Computed values

Pb3TeSe2 [C2/c] / r2SCAN+rVV10 / electric field gradient (EFG) Vzz at tellurium nuclei: -3.28 ×10²¹ V/m² / EFG asymmetry parameter η at the Te site: 0.35
ZrMnAs [P-62m] / DFT-r2SCAN / electric field gradient (EFG) Vzz at zirconium nuclei: 3.31 ×10²¹ V/m² / EFG asymmetry parameter η at the Zr site: 0.80 / absolute value of eQV_zz/h at the zirconium nucleus: 14.1 MHz / max. NQR freq. (Zr): 3.85 MHz / electric field gradient (EFG) Vzz at manganese nuclei: -1.54 ×10²¹ V/m² / EFG asymmetry parameter η at the Mn site: 0.65